First-principles data

| crystal | space group | theory | fraction of electron scattering due to polar phonons in the pure crystal at 900 K [%] | n-type power factor anisotropy at 900 K (AMSET, best-axis peak over worst-axis value at the same doping) | AMSET-calculated best-axis power factor (PF) at 900 K, maximized over electron concentration [μW/(cm K²)] | electrical conductivity at an electron concentration of 10¹⁹ cm⁻³ and 900 K (AMSET) [S/cm] | μn from AMSET at 900 K and 10¹⁹ electrons/cm³ [cm2/V·s] |
|---|---|---|---|---|---|---|---|
| BKMgO3 | P213 | AMSET without the carriers' screening of phonons (r2SCAN's bands fitted to HSE06's, with spin-orbit coupling) | 99 | 1.0 | 1.8 | 6 | 4 |
| ordered ZnSe0.75S0.25 | R3m | AMSET without the carriers' screening of phonons (r2SCAN's bands fitted to HSE06's, with spin-orbit coupling) | 95 | 1.0 | 4.9 | 96 | 60 |